1. monoclinic HfO2 [P21/c], C on O's site next to Sr on Hf's site, charge -1, spin 1/2, on the O site with 3 Hf at a mean 2.08 Å, about C1 symmetry, nucleus: O with 3 Hf at 2.04 to 2.15 Å, 2.71 Å from the atom with the most spin: PBEsol on HSE06 geometries ¹⁷O isotropic hyperfine coupling constant -8.41 MHz, ¹⁷O anisotropic HFCC A_aniso (A∥ = A_iso + 2A_aniso) -4.72 MHz, spin density integrated over the atom's Voronoi cell 0.038 electrons
2. m-zirconia, lanthanum–vacancy complex (La(Zr)–Vac(O)), charge 0, spin 1/2, on the O site with 3 Zr at a mean 2.09 Å, about C1 symmetry, nucleus: O with 4 Zr at 2.16 to 2.31 Å, 5.65 Å from the atom with the most spin: hybrid DFT (HSE06) ¹⁷O isotropic hyperfine coupling constant -18.1 MHz, ¹⁷O anisotropic HFCC A_aniso (A∥ = A_iso + 2A_aniso) -1.87 MHz, ¹⁷O quadrupolar coupling constant CQ -0.94 MHz, EFG asymmetry parameter η 0.31, spin density integrated over the atom's Voronoi cell 0.014 electrons, PAW-sphere s spin population of the atom 0.002 electrons
3. corundum (alumina), calcium-on-aluminum substitution (Ca(Al)), charge 0, spin 1/2, about C1 symmetry, nucleus: O with 4 Al at 1.87 to 2.15 Å and 1 O at 2.12 Å, 2.12 Å from the atom with the most spin: PBEsol on HSE06 geometries ¹⁷O isotropic hyperfine coupling constant -36.1 MHz, ¹⁷O anisotropic HFCC A_aniso (A∥ = A_iso + 2A_aniso) -58.7 MHz, ¹⁷O quadrupolar coupling constant CQ -5.56 MHz, spin density integrated over the atom's Voronoi cell 0.365 electrons